Simulation summary

formula	method	height of Rh above the clean surface's top atoms [Å]	displacement of Rh from the lattice site [Å]	distance from Rh to the nearest Al [Å]	distance from Rh to the nearest Cu [Å]	Bader charge of Rh [e]	largest displacement of a host atom [Å]
one Rh atom filling a single Cu vacancy 1.0 Å beneath the Al-terminated (001) facet of CuAl₂ (θ)	rev-vdW-DF2	-0.93	0.05	2.49	2.57	-3.35	0.16